La2SbTe (space group No. 160) was studied in r2SCAN, where its ab-plane ρ × λ equals 20.31 10⁻¹⁶ Ω m² and its ρλ product along [001] equals 40.92 10⁻¹⁶ Ω m².